Computed values

| crystal | symmetry | functional | result |
|---|---|---|---|
| orthorhombic Sc₆Ir₂In | Immm, #71 | r2SCAN | interband ε2 (3 eV) 12; interband ε2 (5 eV) 8.4 |
| monoclinic ordered LaI₀.₅Cl₂.₅ | Pm, #6 | r2SCAN+rVV10 | distance to the next valence band 0.00 eV |
| hexagonal Ti₂NbAlB₈ | P6/mmm, #191 | r2SCAN | colour CIELAB (L*) 80; colour CIELAB (a*) 1; colour CIELAB (b*) 1; colour CIELAB (C*) 1 |
| MnAlIrO6 | P-31c | r2SCAN+U | electrons per atom (filled shells, O 2p) 4.9; band centre from the Fermi level (filled shells, O 2p) -4.10 eV |